DFT (PBEsol) gives diffusion of the pair of substitutional Si and a vacancy on Ni sites along the Σ5 (310)[001] symmetric tilt grain boundary in CsCl-type NiAl (remark: not checked against measurements; the defect's lowest form includes an antisite, and might come apart) a segregation energy of the defect from the NiAl lattice interior (negative = trapped at the boundary) of -1.57 eV.